Calculations on OH adsorbed on 4H-SiC(0001̄) with monolayer H termination of the top C atoms (coverage 1.02 per nm², intact) with ωB97M-V//r2SCAN+rVV10 (remark: not checked against measurements; a bond of the surface opens) yield an adsorption energy, defined as E(adsorbate/surface) − E(surface) − E(free adsorbate) of -1.35 eV. Calculations on an ordered monolayer of the alcohol C10H5F17O (R-OH → RO* + ½ H2, R = 1H,1H,2H,2H-perfluorodecyl) on pristine Ag(111) (3.47 molecules per nm², 1 per cell) with optB88-vdW on rev-vdW-DF2 geometries (remark: not checked against measurements; noisy by about 0.05 eV) yield a Φ_bare of 4.82 eV. With HISS, we obtain for (V_N + H) near the interface of polar-oriented GaN with overlying SiO₂ (1.3 Å into the GaN from interface 1, the Ga face, (0001), of GaN against SiO2) (remark: one site in one model; includes a wider rearrangement of the stack; its depth differs with its charge; the same calculation in HSE06 missed its lab check) a +2/0 CTL relative to the GaN VBM of 2.48 eV. Calculations on an O atom (neighbours Ga at 1.82 Å (which has 4 O), Ga at 1.91 Å (4 O), Ga at 1.92 Å (4 O); 1.84 Å from the defect) at an O vacancy (charge +2; the missing O was bonded to 1 In and 2 Ga; nearest metals Ga at 1.9 Å, Ga at 2.2 Å, In at 2.7 Å, Ga at 3.2 Å and Zn at 3.5 Å) in InGaZnO₄ in a low-density amorphous state at 5.24 g/cm³ (1 eV broadening, energy scale calibrated to ZnO's measured peak) with r2SCAN with a full core hole (remark: not checked against measurements; a learned potential made the glass) yield an O K-edge absorption cross section at the 1st of 4 peaks of 0.89 Mb, an O K-edge XAS intensity at the top of peak 2 of 4 (as a cross section) of 0.80 Mb, a σ_peak (O K-edge XAS, peak 3 of 4) of 0.88 Mb and an O K-edge absorption cross section at the 4th of 4 peaks of 0.63 Mb. With BEEF-vdW on rescaled rev-vdW-DF2 geometries, we obtain for the I_Si defect 0.7 Å beneath the Si/Ti-terminated (210) surface of TiSi (axes b < c < a, I relaxes off the site) (remark: the same calculation in rev-vdW-DF2 missed its lab check on pure metals) a substitutional formation energy E_f (μ_I from gaseous HI minus 1/2 H₂, μ_Si from bulk solid Si) of 0.24 eV and a seg. energy (ref. like site at depth 5.0 Å, negative favors this site) of -3.89 eV. Calculations on the reaction Ge-H* + GaMe3 → Ge-GaMe2* + CH4 (ligand exchange on a hydrogen-ended surface) on germanium (100)-(2×1) surface, dimer dangling bonds each saturated by one H (1.28 nm² cell) with transition-state theory on HSE06-D3(BJ)//r2SCAN+rVV10 (remark: not checked against measurements) yield a log₁₀ of the rate of crossing the barrier from the gas, per free site, in s⁻¹, at p = 1 Torr and T = 100 °C of -4.6, a log₁₀ of the rate of crossing the barrier from the gas, per free site, in s⁻¹, at p = 1 Torr and T = 200 °C of -3.6, a log₁₀ of the rate of crossing the barrier from the gas, per free site, in s⁻¹, at p = 1 Torr and T = 300 °C of -2.9, a log₁₀ of the rate of crossing the barrier from the gas, per free site, in s⁻¹, at p = 1 Torr and T = 400 °C of -2.4, a log10 k_ads→TS (k in s⁻¹) at 100 °C of 0.1 and a log10 k_ads→TS (k in s⁻¹) at 200 °C of 2.8. Calculations on a single Co adatom on Mo(110) with Cr in a quarter of its top layer with GGA-PBEsol (remark: the same calculation in r2SCAN+rVV10 missed its lab check on metal adatoms; the program warned about an electronic state; functionals disagree on its spin; the added element's arrangement is assumed) yield an adatom adsorption energy E_ads (gas-phase atom as zero, negative if bound) of -5.406 eV. With r2SCAN+rVV10, we obtain for the reaction Si-H* + LaCp3 → Si-La(C5H5)2* + CpH (ligand exchange on a hydrogen-ended surface) on Si(100)-2×1 slab with the dangling bond of every dimer atom saturated by one H (1.18 nm² cell) a TS bond length of the new H-C bond of 1.30 Å, a TS bond length of the new La-Si bond of 3.44 Å, a saddle-point distance R(Si···H) of the bond broken in the reaction of 1.99 Å, a La-C distance at the transition state (a bond that the reaction breaks, shortest of 5) of 2.89 Å, a La-C distance at the transition state (a bond that the reaction breaks, longest of 5) of 2.99 Å and a saddle-point imaginary-mode frequency (lower bound) of 255 1/cm. Calculations on the elementary step HCOOH* ⟶ COOH* + H* on an Ir(211) surface precovered with hexafluoroacetylacetonate at 1.6 nm⁻² (1.82 nm² cell, hfac: hexafluoroacetylacetonate) with harmonic transition-state theory on optB88-vdW//rev-vdW-DF2 (remark: the same calculation in rev-vdW-DF2 missed its lab check on clean surfaces' barriers; the barrier may be too high, as the path starts above the reactants' lowest state; the path may rise further; only an estimate, as no saddle converged) yield a log10(k_f/s⁻¹) at 200 °C of 6.8, a log10(k_f/s⁻¹) at 300 °C of 7.8, a log10(k_f/s⁻¹) at 400 °C of 8.4 and a common logarithm of the rate constant of the back reaction in s⁻¹ per site, at 300 °C and unit coverages of 0.7. With HSE06 ΔSCF on r2SCAN+rVV10 geometries, we obtain for a surface O atom (bonded to Si, and to Co of the adsorbate; 0.3 Å below the adsorbate-free surface's top heavy atom) beside the adsorbed product of the step O-Co(C5H5)* + HCOOH → O-Co(O2CH)* + CpH (earlier: CoCp2 binds at O-H and loses Cp as CpH) on SiO₂(101) (α-cristobalite, single SiOH: 4.9 nm⁻²) (coverage 0.61 per nm²) (remark: its lab check passed, but had no case like this; the product may have lower forms) an O 1s BE (vs. E_vac of the adsorbate-free surface, one-point calibration to experiment) of 536.17 eV and an O 1s CLS relative to the substrate component of -1.78 eV. Calculations on one CO molecule in amorphous As₂Se₃ network (at one cell's bottleneck, centred 2.17 Å from the nearest atom of the undisturbed glass, closest contact C to Se 3.07 Å) with r2SCAN+rVV10 (remark: a learned potential made the glass) yield a distance covered in the barrier-crossing hop of 5.1 Å, a maximum net displacement of a glass atom in the jump over the barrier of 0.5 Å, a single-hop migration barrier from the shallower site (coarser settings) of 0.32 eV and a saddle-point energy of that single hop relative to its lower-energy endpoint (lower-precision settings) of 0.35 eV. Calculations on β-Si₃N₄(101̄0) (bare starting surface) after loss of 2.3 N/nm² and uptake of 3 Br per N lost (1.32 nm² cell) with r2SCAN+rVV10 (remark: a rebuilt layer, which a real surface needn't reach) yield an E_HOMO of the slab's top half (vs. vacuum level) of -5.45 eV and a conduction band minimum of the slab's upper half relative to vacuum of -2.43 eV. With r²SCAN, we obtain for Rh2Si (space group Pnma) (Co2Si-type structure, axes b < a < c, in tension along [010], other stresses relaxed) (remark: past the first instability in r2SCAN) an E_strain at tensile strain ε = 12.5% of 107.4 meV per atom, an E_strain at tensile strain ε = 15% of 143.9 meV per atom, an E_strain at tensile strain ε = 17.5% of 182.6 meV per atom, an E_strain at tensile strain ε = 18.2% of 193.3 meV per atom, an E_strain at tensile strain ε = 18.8% of 202.3 meV per atom and an E_strain at tensile strain ε = 19.4% of 211.9 meV per atom. Calculations on an ordered monolayer of the phosphonic acid C6H7O3P (R-PO(OH)2 → RPO3* + H2, R = phenyl) on pristine Au(111) (4.58 molecules per nm², 2 per cell) with optB88-vdW on rev-vdW-DF2 geometries (remark: this kind of calculation missed its lab check; such changes were mostly too negative; noisy by about 0.05 eV; without the herringbone reconstruction) yield a Φ_coated − Φ_uncoated of -0.16 eV. With r2SCAN+rVV10//rev-vdW-DF2, we obtain for SiH₂OC(CF₃)(CHC(CF₃)(O))* → SiHOC(CF₃)(CHC(CF₃)(O))* + H* on Rh(100) (remark: the same calculation in rev-vdW-DF2 missed its lab check; the saddle is mainly another motion than the bond's breaking; further bonds break past the saddle) an activation energy (E_a) relative to the adsorbed reactant state of 0.02 eV. With PBEsol on HSE06 geometries, we obtain for an In antisite on the P site in zinc-blende indium phosphide (charge 0, spin 1, about C3v symmetry, nucleus: P with 4 In at 2.56 to 2.57 Å, 4.19 Å from the atom with the most spin, mean of 6 alike) (remark: the isotropic part lacks core polarization; in a test radical the isotropic part was over 25% off the all-electron value) an isotropic hfcc a(³¹P) of 37.1 MHz and a ³¹P anisotropic hyperfine coupling constant b (A∥ = a + 2b) of 11.9 MHz. With B3LYP-D4/C-PCM, we obtain for the aqueous oxidation of the Ge-Ge bond of Ge(OH)2-Ge on an edge of a ten-atom cage cut from germanium and capped with H, as on a (100) face (a cluster model of germanium) by HO2⁻ (3 further explicit waters, etchant at 1 mol/L, multistep oxidation) (remark: this method missed its lab check; ωB97M-V's barriers for Ge and SiGe are far above those from measured etch rates) a ΔG at 25 °C from the lower to the upper of the two points defining the ωB97M-V barrier of 58.5 kJ mol⁻¹. With HSE, we obtain for a Ta–Al defect pair (Ta(Hf)–Al(Hf)) in HZO (HfZrO₄) (space group Pc) (an ordered alloy, in its lowest form at each charge) (remark: the supercell may bias an open shell's anisotropy; not checked against measurements) a ΔE_f (q = -1, E_F = E_VBM) at a hydrostatic volume change ΔV/V_0 = -1.5% of -82 meV, a ΔE_f (q = -1, E_F = E_VBM) at a hydrostatic volume change ΔV/V_0 = +1.5% of 68 meV, a change in defect formation energy at +2% biaxial strain in the (001) plane for charge state -1, with the Fermi level at the VBM of 9 meV, a formation energy relative to the unstrained crystal at -1% strain under [100] uniaxial stress, charge -1, Fermi energy at the valence band edge of -23 meV and a formation energy relative to the unstrained crystal at +1% strain under [100] uniaxial stress, charge -1, Fermi energy at the valence band edge of 2 meV. Calculations on the recoil ejection of O from the surface of initially bare Al(110), then modified (added O: 6.7 per nm²) (kick along the outward normal to the O atom, which has 2 O-Al bonds to the surface and is outermost, 0.90 nm² cell at 0 K) with r2SCAN molecular dynamics (remark: not checked against measurements) yield an outward kinetic energy of the emitted oxygen atom far from the surface, estimated for a recoil of 10.56 eV of 0.84 eV, an outward kinetic energy of the emitted oxygen atom far from the surface, estimated for a recoil of 11.14 eV of 1.62 eV and an outward kinetic energy of the emitted oxygen atom far from the surface, estimated for a recoil of 12.39 eV of 3.01 eV. With ωB97M-V//r2SCAN+rVV10, we obtain for the reaction AlMe3 → AlMe2* + Me* (dissociative adsorption) on bare GaAs(110) surface (1.35 nm² cell) (remark: not checked against measurements) an E_ads of the unreacted molecule (negative = bound) of -1.22 eV, an overall reaction energy, from the separated reactants to the product of -1.41 eV and a reaction energy at the most stable site found, from separated reactants to product of -1.41 eV. Calculations on the reaction AlCpCl* → Al(Cp)* + Cl* on Al/Cu-terminated η2-CuAl(001) (axes b < c < a) with rev-vdW-DF2 yield a d_TS(Al-Cl), breaking bond of 5.23 Å, an absolute value of the transition-state imaginary frequency, frozen slab of 28 1/cm, a net Bader charge of the adsorbate at the transition state of -0.27 e and a zero-point vibrational energy correction to the forward reaction barrier of 0.00 eV. Calculations on gaseous V(OH)4 (name: tetrahydroxovanadium) with binary-encounter-Bethe (BEB) theory on G0W0 levels//ωB97X-D3(BJ) (remark: not checked against measurements) yield a total ionization cross section at an incident electron energy of 70 eV of 11.7 Å², a total ionization cross section at an incident electron energy of 100 eV of 12.0 Å², a total ionization cross section at an incident electron energy of 200 eV of 10.4 Å², a total ionization cross section at an incident electron energy of 500 eV of 6.53 Å² and a total ionization cross section at an incident electron energy of 1000 eV of 4.08 Å². With HSE, we obtain for a Ga vacancy near the interface of pseudomorphic Al0.25Ga0.75N on GaN(0001) (6.2 Å into the GaN from interface 1, the Ga face, (0001), of GaN against Al0.25Ga0.75N, at a site bonded to 4 N) (remark: one site in one model; this method missed its lab check) a vertical transition level relative to the valence band maximum of GaN, q = -2 → -3 of 2.91 eV, an ionic relaxation energy in charge state -3 after a vertical transition from charge state -2 of 0.69 eV, a vertical transition level relative to the valence band maximum of GaN, q = -3 → -2 of 1.70 eV, an ionic relaxation energy in charge state -2 after a vertical transition from charge state -3 of 0.53 eV and a 1D configuration coordinate offset ΔQ, charge states -2/-3 of 1.8 amu^½ Å. Calculations on an O vacancy with added F near the interface of SiO₂ on Si₀.₇₅Ge₀.₂₅(110) strained to Si (0.3 Å into the amorphous SiO2 from interface 1) with r²SCAN (remark: one site in one model; the same calculation in HSE06 missed its lab check) yield a +1/-1 CTL relative to the Si₀.₇₅Ge₀.₂₅ VBM of 0.39 eV. With HSE06 on r2SCAN geometries, we obtain for an In atom (bonded to 6 O; 3.40 Å from the defect) at an O vacancy holding one H (charge +1; as H on metal; the missing O was bonded to 2 In and 1 Ga; nearest metals In at 1.9 Å, Ga at 2.0 Å, In at 2.5 Å, In at 3.4 Å and In at 3.4 Å) in amorphous indium gallium oxide with an atomic In:Ga ratio of 2:1 (remark: such values missed their lab check, which had only other elements; a learned potential made the glass) a ¹¹⁵In C_Q of 130 MHz. Calculations on the solution-phase reaction H₂O₂ + Sc(OH)₂(OScF(OH)(H₂O))(H₂O) → ScF(OH)(OOH)(H₂O) + Sc(OH)₃(H₂O) (H2O solvent) (undissociated molecules at 1 mol/L in pure water, no explicit solvent) with r2SCAN-D4/SMD//B3LYP-D4 (remark: checked against only a few measurements) yield a ΔG at 25 °C of 18.1 kJ mol⁻¹. With r2SCAN+rVV10, we obtain for an N atom (bonded to 2 C and Hf; one of 4 alike) of intact adsorbed Hf(NEt2)4 on hydroxylated (1̄11) surface of monoclinic HfO₂ with 2.3 terminal and 2.3 bridging OH groups per nm² (coverage 0.57 per nm²) (remark: at best metastable, as a reacted form is lower) a bond distance R(N–C) of 1.45 Å, a bond distance R(N–Hf) of 2.07 Å and a height relative to the topmost heavy atom of the surface before adsorption of 2.3 Å. Calculations on the reaction Si-O + NH3 → Si-NH2 + H-O of one molecule with one Si-O bond in borosilicate glass with an atomic ratio B:Si = 4:15 (modeled as Si₃₀B₈O₇₂) (at one 1.61 Å bond picked as typical, with the attacked Si bonded to 4 O, and the leaving O to 2 Si at an angle of 144° to the bond) with r2SCAN on r2SCAN+rVV10 geometries (remark: not checked against measurements; the glass is a bond-switching model) yield an energy of the unreacted molecule adjacent to the bond vs. the isolated molecule and guest-free glass of -0.20 eV. With optB88-vdW on rev-vdW-DF2 geometries, we obtain for an ordered monolayer of the carboxylic acid C7HF5O2 (R-COOH → RCOO* + H*, R = pentafluorophenyl, H* on a surface anion) on adsorbate-free α-Al₂O₃(0001) (remark: not checked against measurements; a small difference, which magnifies errors; at one density or more, a surface atom has sunk, which raises the work function, and another form may be as low) a reaction energy ΔE_r per molecule inserted into the monolayer (from 2.04 to 2.56 molecules/nm², negative if downhill) of -1.8 eV. Calculations on interstitial carbon near the 4H-SiC(0001)/Al₂O₃ interface (1.7 Å into the amorphous Al2O3 from interface 2, the C face, (000-1), of 4H-SiC against Al2O3, bonded to 1 Al + 2 O at charge 0, bonded to 2 Al + 1 O at charge -4, Fermi level at the VBM of 4H-SiC, against graphite) with r²SCAN (remark: one site in one model; includes a wider rearrangement of the stack; not converged with the cell's size; not checked against measurements) yield a formation energy of the defect with charge q = 0 of 2.33 eV. With r²SCAN, we obtain for a Zn–Li defect pair (Zn(Ga)–Li(Ga)) in wurtzite gallium nitride (space group P6₃mc) (in its lowest form at each charge) (remark: the pair may not be bound; not checked against measurements) a minimum eigenvalue of the elastic dipole tensor P(q = -3), electron chemical potential at the VBM (positive for a defect that expands the host) of 2.6 eV, an intermediate principal value of the elastic dipole tensor (positive = expansive) for charge state -3, Fermi level at the VBM of 2.8 eV and a highest principal component of the elastic dipole tensor, P_max (charge state -3, Fermi level at the valence band maximum, positive for expansion of the host) of 9.8 eV. With r2SCAN+rVV10, we obtain for an O atom (bonded to O, and to 2 Zr of the surface) of intact adsorbed O3 on bare, unpassivated (1̄11) surface of the monoclinic polymorph of ZrO₂ (coverage 0.75 per nm²) a bonded O–O distance of 1.45 Å, a shortest O–Zr_surf bond distance of 2.25 Å, a maximum bond length r_max(O–Zr_surf) of 2.46 Å and a height relative to the topmost heavy atom of the surface before adsorption of 0.2 Å.